Simulation summary

- In2BiLaO6 (Pmn21, no. 31), (010) plane strained biaxially by -0.5%: GGA-PBEsol longest distance from O to its first shell of neighbours 2.550 Å, strain normal to the (010) plane 0.511 %
- NbMn2Fe (P4/mmm): r²SCAN (remark: doubtful: it relaxed to a cell whose proportions differ from the given one's by over 8%) elastic constant C12 109.6 GPa, elastic constant C13 72.96 GPa, elastic constant C33 253.4 GPa, elastic constant C44 44.19 GPa, largest spin moment on one atom 3.089 μB, orbital moment of the most magnetic element 0.045 μB
- C4H4N8 (P21/c, no. 14): rVV10 mean electron mass 1.67 electron masses
- CaSb2O4 (I4/mmm, no. 139), constrained to the CaIn2O4 lattice: r²SCAN mean distance to the nearest neighbour 2.083 Å, mean distance from the Sb site to its 6 nearest neighbours 2.354 Å
- Sc4CaSrO8 (Amm2, no. 38): r²SCAN (remark: doubtful) hole mass (harmonic mean over directions) 1.402 m_e
- GaAl6ScN8 (P3m1, no. 156): r²SCAN theoretical smallest direct gap 3.420 eV
- Mo5WRu4 (P4/mmm): DFT-LDA (remark: doubtful: it includes the strain energy of another functional's geometry) energy of formation 0.27 eV per atom
- IrMnO4 (P2/m, no. 10): HSE (remark: doubtful) net moment 0.33 μB per atom
- Pb2CdSnS4 (Imm2): r²SCAN density of states within about 0.4 eV of the Fermi level 0.041 states/eV per atom, energy relative to the P4mm order 7.387 meV/atom
- Sn2TiZrSe2 (P4mm, no. 99): HSE density of states within about 0.2 eV of the Fermi level 0.219 states/eV per atom
- hexagonal gadolinium sesquioxide (P-3m1, no. 164): optB86b-vdW+U+SOC net moment 2.78 μB per atom
- XeF4 (I4/m), at 2 GPa: HSE06+D3 (remark: doubtful: two programs disagree under rVV10) change in volume -12.05 %
- KLaZrSnO6 (P-42c): GGA-PBEsol (remark: doubtful) hole mass (harmonic mean over directions) 1.544 m_e
- W2NbS6 (Cm, no. 8): DFT-LDA (remark: doubtful: it includes the strain energy of another functional's geometry) energy of formation -1.11 eV per atom
- BeLi2SiTe4 (P1, no. 1), (001) plane strained biaxially by +4.5%: sX-LDA theoretical smallest direct gap 0.904 eV
- Ti3Co2Cu (P4/mmm): GGA-PBEsol density of states within about 0.2 eV of the Fermi level 1.173 states/eV per atom
- Ni3Fe4 (I4/mmm, no. 139), under uniaxial strain of -3.6% in the [001] direction: GGA-PBEsol (remark: doubtful: the average over energy may be far from the value at the Fermi level itself, and can even change the other way) density of states within about 0.2 eV of the Fermi level 0.975 states/eV per atom
- Rh4TiHf3Si4 (Cc, no. 9): PET-OMAD-S (machine-learned potential) volume 15.1 Å³ per atom
- C10H6S2 (P-1, no. 2): rVV10 hole mass (harmonic mean over directions) 3.191 m_e
- MoTi2Zr (P4/mmm, no. 123): GGA-PBEsol reflectance at 589 nm 60.30 %, refractive index at 589 nm 3.362, extinction coefficient at 589 nm 3.853, refractive index at 193 nm 0.840, extinction coefficient at 193 nm 2.210
- La2Ir4GaSn3 (P-4m2): r²SCAN theoretical band gap 0.00 eV
- AgBC4N4 (P-43m), at 6 GPa: HSE theoretical smallest direct gap 5.944 eV
- Pd8Pt4TiZr3 (I4/mmm, no. 139): GAM volume 16.5 Å³ per atom
- 2H-plumbous iodide (P-3m1, no. 164): HSE06@PBE theoretical smallest direct gap 2.858 eV [lab value: band gap 2.32 eV (298 K, direct)]